Computed values

ZrH2(101) [I4/mmm] on a Ba3P4(010) [Fdd2] substrate | r2SCAN+rVV10 (remark: this method failed a lab check: work of separation) | work of separation W_sep 0.902 J m⁻²
PdCoO2(01-12) [R-3m]/GaSb(110) [F-43m] | r2SCAN+rVV10 with HSE06 band edges (remark: this method failed a lab check: a barrier's change between two metals on one substrate) | Ec − EF at the interface 0.454 eV | EF − Ev at the interface 0.161 eV